| Crystal | System | Method | Remark | E(+1/0) − E_V, with E_V of Al0.25Ga0.75N [eV] |
|---|---|---|---|---|
| Ga vacancy near the interface of SiO2 on the polar faces of Al0.25Ga0.75N | 0.8 Å into the Al0.25Ga0.75N from interface 1, the metal face, (0001), of Al0.25Ga0.75N against SiO2, at a site bonded to 3 N + 1 O | TASK | one site in one model; a metastable level in HSE06; includes a wider rearrangement of the stack; the same calculation in HSE06 missed its lab check | 1.79 |